With HSE06 (relaxed in HSE06), we obtain for O_i in amorphous InGaZnO4 with a low mass density of 5.24 g/cm³ (at a site where it rests at charge 0 as a peroxide ion, with O bonded to Zn at 1.96 Å, Zn at 2.10 Å, In at 2.23 Å, and O bonded to Zn at 2.01 Å, In at 2.32 Å) (remark: a learned potential made the glass; not checked against measurements, and a related check on crystals missed; one site in one model) a (−/0) level's depth below the conduction band minimum of 0.66 eV, a (2−/−) level's depth below the conduction band minimum of 1.35 eV, a (2−/0) level relative to the valence band maximum of 1.73 eV, a (−/0) level relative to the valence band maximum of 2.07 eV and a (2−/−) level relative to the valence band maximum of 1.38 eV.